DFT results

Formula, Symmetry, System, Method, Remark, Result
cubic V₆AlSn, "Pm3̄, cubic", -, DFT (PBEsol), -, elastic stiffness constant C44 14.86 GPa; maximum local spin moment 0.146 μ_B; Voigt-Reuss-Hill Poisson ratio ν_VRH 0.435; longitudinal sound velocity vl (polycrystalline) 5.539 km s⁻¹; S-wave velocity of the polycrystalline material 1.883 km s⁻¹; θD^el 264.1 K
RbAgC2, P42/mmc, on the lattice of CsAgC2, PET-OMAD-S (machine-learned potential), -, elastic stiffness constant C44 1.46 GPa; Voigt-Reuss-Hill Poisson ratio ν_VRH 0.302
cubic Mg₂Cu, "Fm3̄m, cubic", on the lattice of Mg2Ni, DFT (PBEsol), -, elastic stiffness constant C44 9.09 GPa; Voigt-Reuss-Hill Poisson ratio ν_VRH 0.398; longitudinal sound velocity vl (polycrystalline) 5.002 km s⁻¹; S-wave velocity of the polycrystalline material 2.060 km s⁻¹; θD^el 261.5 K
tetragonal TiNb₅Ir₂, "P4̄m2, tetragonal", -, SevenNet-l3i5 (machine-learned potential), -, elastic stiffness constant C44 37.61 GPa; Voigt-Reuss-Hill Poisson ratio ν_VRH 0.417; longitudinal sound velocity vl (polycrystalline) 4.970 km s⁻¹; S-wave velocity of the polycrystalline material 1.872 km s⁻¹; θD^el 245.1 K
tetragonal Ta₂Co₂AlP, "I4̄2d, tetragonal", -, SevenNet-0 (machine-learned potential), -, elastic stiffness constant C44 20.48 GPa; Voigt-Reuss-Hill Poisson ratio ν_VRH 0.417; longitudinal sound velocity vl (polycrystalline) 4.825 km s⁻¹; S-wave velocity of the polycrystalline material 1.824 km s⁻¹; θD^el 248.7 K
tetragonal Nb₅Fe, "P4/mmm, tetragonal", -, PET-OMat-S (machine-learned potential), -, elastic stiffness constant C44 17.63 GPa; Voigt-Reuss-Hill Poisson ratio ν_VRH 0.428; longitudinal sound velocity vl (polycrystalline) 5.113 km s⁻¹; S-wave velocity of the polycrystalline material 1.815 km s⁻¹; θD^el 238.3 K
rhombohedral Zn₄SSe₂Te, "R3m, rhombohedral", -, Stillinger-Weber (force field), -, elastic stiffness constant C44 30.58 GPa; Voigt-Reuss-Hill Poisson ratio ν_VRH 0.320; longitudinal sound velocity vl (polycrystalline) 5.184 km s⁻¹; S-wave velocity of the polycrystalline material 2.668 km s⁻¹; θD^el 309.7 K
cubic CrNi₃S₄, "P4̄3m, cubic", -, DFT (PBEsol), -, elastic stiffness constant C44 1.45 GPa; maximum local spin moment 0.122 μ_B; Voigt-Reuss-Hill Poisson ratio ν_VRH 0.422; longitudinal sound velocity vl (polycrystalline) 4.213 km s⁻¹; S-wave velocity of the polycrystalline material 1.545 km s⁻¹; θD^el 203.8 K
CuAg4Zn4, I4/mmm, -, MACE-MPA-0 (machine-learned potential), -, elastic stiffness constant C44 44.33 GPa; Voigt-Reuss-Hill Poisson ratio ν_VRH 0.361; longitudinal sound velocity vl (polycrystalline) 3.675 km s⁻¹; S-wave velocity of the polycrystalline material 1.714 km s⁻¹; θD^el 229.7 K
tetragonal Ti₆RuRh, "I4/mmm, tetragonal", -, PET-OMat-S (machine-learned potential), -, elastic stiffness constant C44 73.64 GPa; Voigt-Reuss-Hill Poisson ratio ν_VRH 0.306; longitudinal sound velocity vl (polycrystalline) 5.867 km s⁻¹; S-wave velocity of the polycrystalline material 3.103 km s⁻¹; θD^el 410.7 K
tetragonal Ca₇Sb₃O₂, "I4/mmm, tetragonal", -, MACE-MPA-0 (machine-learned potential), -, elastic stiffness constant C44 27.25 GPa; Voigt-Reuss-Hill Poisson ratio ν_VRH 0.206; longitudinal sound velocity vl (polycrystalline) 4.558 km s⁻¹; S-wave velocity of the polycrystalline material 2.774 km s⁻¹; θD^el 311.1 K
trigonal Cd₅HgS₅Te, "P3m1, trigonal", -, MACE-MPA-0 (machine-learned potential), -, elastic stiffness constant C44 12.05 GPa; Voigt-Reuss-Hill Poisson ratio ν_VRH 0.361; longitudinal sound velocity vl (polycrystalline) 3.490 km s⁻¹; S-wave velocity of the polycrystalline material 1.629 km s⁻¹; θD^el 179.7 K
tetragonal CoNiPt₆, "I4/mmm, tetragonal", -, MACE-MPA-0 (machine-learned potential), -, elastic stiffness constant C44 92.84 GPa; Voigt-Reuss-Hill Poisson ratio ν_VRH 0.359; longitudinal sound velocity vl (polycrystalline) 4.429 km s⁻¹; S-wave velocity of the polycrystalline material 2.074 km s⁻¹; θD^el 284.2 K
tetragonal CuSbN₂, "I4̄2d, tetragonal", -, PET-OMAD-S (machine-learned potential), -, elastic stiffness constant C44 49.19 GPa; Voigt-Reuss-Hill Poisson ratio ν_VRH 0.381; longitudinal sound velocity vl (polycrystalline) 5.184 km s⁻¹; S-wave velocity of the polycrystalline material 2.275 km s⁻¹; θD^el 324.1 K
rhombohedral BaCoS₂O₈, "R3̄, rhombohedral", -, MACE-MPA-0 (machine-learned potential), -, elastic stiffness constant C44 25.45 GPa; Voigt-Reuss-Hill Poisson ratio ν_VRH 0.266; longitudinal sound velocity vl (polycrystalline) 4.460 km s⁻¹; S-wave velocity of the polycrystalline material 2.518 km s⁻¹; θD^el 350.7 K
ScLiIn2, P4/mmm, -, MACE-MPA-0 (machine-learned potential), doubtful: it relaxed to a cell whose proportions differ from the given one's by over 8%, elastic stiffness constant C44 48.26 GPa; Voigt-Reuss-Hill Poisson ratio ν_VRH 0.276; longitudinal sound velocity vl (polycrystalline) 3.835 km s⁻¹; S-wave velocity of the polycrystalline material 2.132 km s⁻¹; θD^el 253.4 K
trigonal RaSr₂Pb₆As₆, "P3̄1m, trigonal", -, PET-MAD-S 1.6 (machine-learned potential), -, elastic stiffness constant C44 16.73 GPa; Voigt-Reuss-Hill Poisson ratio ν_VRH 0.401; longitudinal sound velocity vl (polycrystalline) 2.495 km s⁻¹; S-wave velocity of the polycrystalline material 1.014 km s⁻¹; θD^el 107.7 K
trigonal Ti₃V₃CN₅, "P3m1, trigonal", -, MACE-MPA-0 (machine-learned potential), -, elastic stiffness constant C44 168.3 GPa; Voigt-Reuss-Hill Poisson ratio ν_VRH 0.282; longitudinal sound velocity vl (polycrystalline) 8.932 km s⁻¹; S-wave velocity of the polycrystalline material 4.919 km s⁻¹; θD^el 779.4 K
tetragonal Ti₅Mn₃, "P4/mmm, tetragonal", -, PET-OMat-S (machine-learned potential), -, elastic stiffness constant C44 18.20 GPa; Voigt-Reuss-Hill Poisson ratio ν_VRH 0.381; longitudinal sound velocity vl (polycrystalline) 5.582 km s⁻¹; S-wave velocity of the polycrystalline material 2.450 km s⁻¹; θD^el 339.4 K
tetragonal Cs₂TiClBr₅, "I4mm, tetragonal", -, PET-MAD-S 1.6 (machine-learned potential), -, elastic stiffness constant C44 8.04 GPa; Voigt-Reuss-Hill Poisson ratio ν_VRH 0.274; longitudinal sound velocity vl (polycrystalline) 2.285 km s⁻¹; S-wave velocity of the polycrystalline material 1.274 km s⁻¹; θD^el 130.2 K
tetragonal WRu₈, "I4/mmm, tetragonal", -, PET-OMat-S (machine-learned potential), -, elastic stiffness constant C44 206.8 GPa; Voigt-Reuss-Hill Poisson ratio ν_VRH 0.278; longitudinal sound velocity vl (polycrystalline) 6.127 km s⁻¹; S-wave velocity of the polycrystalline material 3.399 km s⁻¹; θD^el 466.7 K
rhombohedral ordered Cd₀.₂₅Hg₀.₇₅S, "R3m, rhombohedral", -, DFT (PBEsol), -, elastic stiffness constant C44 13.90 GPa; Voigt-Reuss-Hill Poisson ratio ν_VRH 0.378; longitudinal sound velocity vl (polycrystalline) 3.449 km s⁻¹; S-wave velocity of the polycrystalline material 1.528 km s⁻¹; θD^el 174.8 K
La3PdGa5, P-62m, -, PET-OMat-S (machine-learned potential), -, elastic stiffness constant C44 49.68 GPa; Voigt-Reuss-Hill Poisson ratio ν_VRH 0.291; longitudinal sound velocity vl (polycrystalline) 3.809 km s⁻¹; S-wave velocity of the polycrystalline material 2.069 km s⁻¹; θD^el 241.9 K
RhAl2, Fm-3m, -, DFT (r2SCAN), -, elastic stiffness constant C44 42.61 GPa; Voigt-Reuss-Hill Poisson ratio ν_VRH 0.364; longitudinal sound velocity vl (polycrystalline) 6.004 km s⁻¹; S-wave velocity of the polycrystalline material 2.775 km s⁻¹; θD^el 365.6 K
rhombohedral CoPd₃Pt₃, "R3m, rhombohedral", -, SevenNet-0 (machine-learned potential), -, elastic stiffness constant C44 42.52 GPa; Voigt-Reuss-Hill Poisson ratio ν_VRH 0.356; longitudinal sound velocity vl (polycrystalline) 4.095 km s⁻¹; S-wave velocity of the polycrystalline material 1.937 km s⁻¹; θD^el 263.1 K
rhombohedral NbSb₆O₁₂, "R3̄, rhombohedral", -, SevenNet-l3i5 (machine-learned potential), -, elastic stiffness constant C44 17.68 GPa; Voigt-Reuss-Hill Poisson ratio ν_VRH 0.270; longitudinal sound velocity vl (polycrystalline) 2.734 km s⁻¹; S-wave velocity of the polycrystalline material 1.534 km s⁻¹; θD^el 199.4 K
trigonal Fr₂TiH₆, "P3̄m1, trigonal", -, PET-MAD-S 1.6+D3(BJ) (machine-learned potential), -, elastic stiffness constant C44 12.01 GPa; Voigt-Reuss-Hill Poisson ratio ν_VRH 0.279; longitudinal sound velocity vl (polycrystalline) 2.461 km s⁻¹; S-wave velocity of the polycrystalline material 1.361 km s⁻¹; θD^el 169.2 K
hexagonal SrAuAs, "P6₃/mmc, hexagonal", -, PET-OMat-S (machine-learned potential), -, elastic stiffness constant C44 24.24 GPa; Voigt-Reuss-Hill Poisson ratio ν_VRH 0.272; longitudinal sound velocity vl (polycrystalline) 3.511 km s⁻¹; S-wave velocity of the polycrystalline material 1.965 km s⁻¹; θD^el 221.2 K
tetragonal V₅Ru₃, "P4/mmm, tetragonal", -, PET-OMAD-S (machine-learned potential), -, elastic stiffness constant C44 102.0 GPa; Voigt-Reuss-Hill Poisson ratio ν_VRH 0.322; longitudinal sound velocity vl (polycrystalline) 6.391 km s⁻¹; S-wave velocity of the polycrystalline material 3.272 km s⁻¹; θD^el 464.1 K
tetragonal Au₄Pb, "I4/m, tetragonal", -, PET-OMAD-S (machine-learned potential), -, elastic stiffness constant C44 43.87 GPa; Voigt-Reuss-Hill Poisson ratio ν_VRH 0.419; longitudinal sound velocity vl (polycrystalline) 2.794 km s⁻¹; S-wave velocity of the polycrystalline material 1.042 km s⁻¹; θD^el 131.2 K
Hf2Mo3Fe, R-3m, -, SevenNet-l3i5 (machine-learned potential), -, elastic stiffness constant C44 23.88 GPa; Voigt-Reuss-Hill Poisson ratio ν_VRH 0.430; longitudinal sound velocity vl (polycrystalline) 4.368 km s⁻¹; S-wave velocity of the polycrystalline material 1.535 km s⁻¹; θD^el 201.0 K
Ir5Au, P4/mmm, -, PET-OMAD-S (machine-learned potential), -, elastic stiffness constant C44 136.9 GPa; Voigt-Reuss-Hill Poisson ratio ν_VRH 0.282; longitudinal sound velocity vl (polycrystalline) 4.822 km s⁻¹; S-wave velocity of the polycrystalline material 2.655 km s⁻¹; θD^el 361.2 K